Simulation summary

Pd₄Sn [I4/m], (100) surface plane; r²SCAN; surface energy σ 1.57 J/m²
Ca₂Bi₂O₇ [Pnma], (101) surface plane; r²SCAN (remark: may be polar); surface energy σ 1.13 J/m²
Li₁₀RhIrPd₈In₁₂ [F-43m], (331) surface plane; r2SCAN+rVV10; surface energy σ 1.10 J/m²
PaGa₃ [P6₃/mmc], (0001) surface plane; r²SCAN; surface energy σ 1.21 J/m²
MgCl2 [P42/mnm], (110) surface; r²SCAN; surface energy σ 0.23 J/m²
W3MoTe12O48 [P-1], (001) surface; r²SCAN (remark: may be polar); surface energy σ 1.27 J/m²
CrICl [Pmmn], (012) surface; r2SCAN+rVV10; surface energy σ 0.14 J/m²
SrY₃GaS₃ [Pm-3m], (100) surface plane; r²SCAN; surface energy σ 0.72 J/m²